First-principles data

formula	space group	theory	remark	formation energy [eV/atom]
YCoOsGe2	I-4m2	AM05	-	-0.52
BaSrMnZn₂As₂O₂	I4mm	r²SCAN	-	-1.59
EuAuAg	C2/m	SevenNet-l3i5 (machine-learned potential)	-	-0.55
TiSTe	I2₁2₁2₁	r²SCAN	-	-0.88
La₃Pd₄Cd₄	Immm	SevenNet-0 (machine-learned potential)	-	-0.65
ordered ScTeCl₀.₅Br₀.₅	Cm	r2SCAN+D3(BJ)	-	-1.71
ordered In₀.₈Ga₀.₂P	I-4	HSE06	-	-0.35
Mg₂TaSe₃	P-3m1	rSCAN	doubtful: it includes the strain energy of another functional's geometry	-0.88